DFT results

CuTlTe2 (I-42d) (-1.5% biaxial strain in the (001) plane) was studied in r2SCAN meta-GGA (remark: without LO-TO splitting), where its highest zone-center phonon frequency equals 174 cm-1.

Within HSE06 hybrid DFT, TaVTi4Ga2 (I4/mmm, tetragonal) ((001) biaxial strain, ε = +2%) is found to have a net magnetic moment of 0.45 μB/atom.

Within LDA (VWN), YLuNi2Sb2 (P-4m2, tetragonal) (SL with (m, n) = (1, 1)) (remark: doubtful: the gap is so narrow that the bands may be inverted) is found to have a hole mass (harmonic mean over directions) of 0.230 m_e.

Within optPBE-vdW, Sb4Se3 (R-3m, rhombohedral) (pressure: 3 GPa) (remark: without LO-TO splitting) is found to have a highest zone-center phonon frequency of 191 cm-1.

MgZn2SSe2 (Cmc2_1, orthorhombic) was studied in DFT (PBEsol), where its transverse speed of sound in a polycrystal equals 2.344 km/s and its elastic Debye temperature equals 277.4 K.

Within rVV10, IO2F (Cc, monoclinic) is found to have a shortest distance from O to its first shell of neighbours of 1.791 Å and a longest distance from O to its first shell of neighbours of 1.896 Å.

YGa4BN6 (P3m1, trigonal) was studied in DFT (PBEsol) (remark: without LO-TO splitting), where its highest zone-center phonon frequency equals 1072 cm-1.

Within DFT-LDA, TaRuZnNi (Pmmm, orthorhombic) is found to have a calculated band gap of 0.00 eV.

TaCo3S4 (P-43m, cubic) was studied in PBEsol+SOC (remark: not the ground state), where its density of states within about 0.2 eV of the Fermi level equals 0.767 states/eV per atom, its largest spin moment on one atom equals 1.806 μB and its largest orbital moment on one atom, in size equals 0.136 μB.

TiNiPd2 (P4/mmm, tetragonal) was studied in TM, where its formation energy equals -0.54 eV/atom.

Within r2SCAN+D3(BJ), GaZn2SbSO5 (P1) (remark: doubtful) is found to have a mean electronic relative permittivity of 5.184 and a long-wavelength refractive index (mean over directions) of 2.277.

MgZrTeO6 (P312, trigonal) (+3% biaxial (11-20) strain at constant perpendicular cell length) was studied in DFT (PBEsol), where its lowest optical phonon at the zone centre (negative if imaginary) equals 67.81 cm⁻¹.